Simulation summary

* amorphous multicomponent oxide with In, Ga and Zn cations in a mole ratio of 3:1:1, 98 O atoms, quenched structure 5, no defects: r2SCAN meta-GGA (remark: not checked against measurements; a learned potential made the glass) SD over atoms of the O 1s chemical shift (initial state) 0.31 eV, minimum initial-state O 1s binding energy shift relative to the mean -0.70 eV, maximum initial-state O 1s CLS (site BE minus the atoms' mean BE) 0.72 eV